At the LDA level, Ge3Si8Sn [C2, no. 5] (remark: doubtful: it relaxed to a cell whose proportions differ from the given one's by over 8%) shows a CBM effective mass of 0.27 m_e.

At the LDA level, CrHfN2W2 [P4mm, no. 99] shows a unit-cell parameter a of 3.027 angstrom, a c-axis lattice parameter of 7.499 angstrom, a density ρ of 15.13 g/cc, an average nearest-neighbor distance ⟨dNN⟩ of 2.093 angstrom and a shortest interatomic distance d_min of 1.920 angstrom.